{"formula": "Ru3Mo", "sg": "P6_3/mmc, #194", "xc": "PBEsol", "DOS near E_F (about ±0.4 eV) [states/eV per atom]": 0.924}
{"formula": "Ta2HfGe6", "sg": "C222, #21", "case": "neutral Vac_Ge (next to 5 Ge, 3 Hf and 2 Ta), cell size N_atoms = 36", "xc": "LAK", "DOS near E_F (about ±0.4 eV) [states/eV per atom]": 0.298}
{"formula": "ReWO6", "sg": "P4/mmm, #123", "case": "neutral Vac_O (next to 1 Re and 1 W), cell size N_atoms = 32", "xc": "PBE", "DOS near E_F (about ±0.4 eV) [states/eV per atom]": 0.256}
{"formula": "beta-Sn-type indium antimonide", "xc": "PBE", "DOS near E_F (about ±0.4 eV) [states/eV per atom]": 0.446}
{"formula": "ordered W0.75Mo0.25Si2", "sg": "Immm, #71", "xc": "r²SCAN", "DOS near E_F (about ±0.4 eV) [states/eV per atom]": 0.101}
{"formula": "rhombohedral bismuth", "sg": "R-3m, #166", "xc": "LDA", "remark": "doubtful", "DOS near E_F (about ±0.4 eV) [states/eV per atom]": 0.204}
{"formula": "B2 ZnCu", "case": "Al_Zn, 1 of 16 replaced", "xc": "PBE", "DOS near E_F (about ±0.4 eV) [states/eV per atom]": 0.256}
{"formula": "ordered In0.5Al0.5", "sg": "Pm, #6", "xc": "r²SCAN", "DOS near E_F (about ±0.4 eV) [states/eV per atom]": 0.389}
{"formula": "Bi2PbSnFe12", "sg": "P-6m2, #187", "xc": "PBE", "DOS near E_F (about ±0.4 eV) [states/eV per atom]": 0.653, "spin polarization near the Fermi level [%]": -7.09, "largest local magnetic moment (spin contribution) [μ_B]": 2.403}
{"formula": "NbWS4", "case": "neutral S vacancy (next to 2 Nb and 1 W) in a sheet, 36-atom cell", "xc": "PBEsol", "DOS near E_F (about ±0.4 eV) [states/eV per atom]": 0.445}
{"formula": "Ni2PtCoSi4", "sg": "Pm, #6", "case": "Ga_Si (site 2 of 4), 25% Ga substitution", "xc": "LDA", "DOS near E_F (about ±0.4 eV) [states/eV per atom]": 0.373}
{"formula": "Ni4CoSi10", "sg": "Immm, #71", "case": "neutral Vac_Si (next to 4 Ni), cell size N_atoms = 30", "xc": "PBE", "DOS near E_F (about ±0.4 eV) [states/eV per atom]": 0.245}